Simulation summary

| crystal | symmetry | method | bulk modulus [GPa] |
|---|---|---|---|
| MgLi<sub>2</sub> | C2/m, monoclinic | r2SCAN+rVV10 | 21 |
| PdCuO<sub>2</sub> | Pmna, orthorhombic | DFT (r2SCAN) | 174 |
| V<sub>2</sub>Mg<sub>2</sub>BaO<sub>8</sub> | I4<sub>1</sub>/acd, tetragonal | r2SCAN+U | 93 |
| In<sub>5</sub>Y<sub>3</sub>S<sub>12</sub> | P2<sub>1</sub>/m, monoclinic | DFT (r2SCAN) | 64 |